{"formula": "cubic niobium-tin", "case": "uniaxial [001] strain of +1.6%", "experiment": "unstrained Nb3Sn (Pm-3n): density = 8.92 g/cm³", "xc": "DFT-r2SCAN", "density [g/cm³]": 8.821, "mean distance to the nearest neighbour [Å]": 2.692, "shortest distance from Nb to its first shell of neighbours [Å]": 2.558, "longest distance from Nb to its first shell of neighbours [Å]": 3.307, "mean transverse strain [%]": -0.654}